An O atom (bonded to 3 In and 1 Ga; 3.22 Å from the defect) at interstitial H (charge -1; as H on metal; nearest metals Zn at 1.7 Å, In at 1.8 Å, Zn at 2.9 Å, Ga at 3.2 Å and In at 3.4 Å) in a-InGaZnO4 model prepared by cooling at 270 K/ps was studied in r2SCAN (remark: not checked against measurements; a learned potential made the glass; usually not the lowest form at this charge; includes a lasting rearrangement of the glass; without the cell's charged background, about 0.2 eV higher per unit of positive charge; with the core hole its sign may differ), where its O 1s binding energy shift in the initial-state approximation, relative to the O mean in the pristine film equals 0.47 eV and its O 1s BE shift (initial state only, same atom, defective minus pristine) equals -0.52 eV.